Simulation summary

r²SCAN gives an O atom (bonded to 2 In and 1 Zn; 2.67 Å from the defect) at an O vacancy (charge +2; the missing O was bonded to 4 In; nearest metals In at 2.3 Å, In at 2.3 Å, In at 2.6 Å, In at 2.6 Å and In at 3.3 Å) in amorphous In-Ga-Zn oxide (In:Ga:Zn = 4:2:3) (remark: not checked against measurements; a learned potential made the glass; without the cell's charged background, about 0.2 eV higher per unit of positive charge; with the core hole its sign may differ) an initial-state O 1s binding-energy shift (relative to its element's mean in the defect-free film) of -0.10 eV and an initial-state O 1s binding-energy shift (relative to the same atom without the defect) of 0.54 eV. r2SCAN ΔSCF on r2SCAN+rVV10 geometries predicts that a surface Al atom (bonded to 6 Ru and 3 Al, and to Zn of the adsorbate; 0.1 Å below the adsorbate-free surface's top heavy atom; one of 2 alike) beside intact adsorbed ZnEt2 on bare RuAl(110) (coverage 1.00 per nm²) (remark: its lab check passed, but had no case like this; at best metastable, as a reacted form is lower) has a core-level Al 2p3/2 binding-energy shift (relative to the substrate's own line) of -0.05 eV, an initial-state part of the Al 2p3/2 shift (relative to the substrate's own line) of 0.14 eV and a final-state (screening) part of the Al 2p3/2 shift (relative to the substrate's own line) of -0.19 eV.